{"formula": "C22H18CuEr2N2O18", "sg": "P-1", "xc": "r²SCAN+rVV10", "layer net moment without 4f moments [μB per formula unit]": 1.00, "vertical distance between the top and bottom atoms of a layer [Å]": 8.17, "bulk interlayer spacing [Å]": 7.17, "closest interlayer contact distance [Å]": 2.16}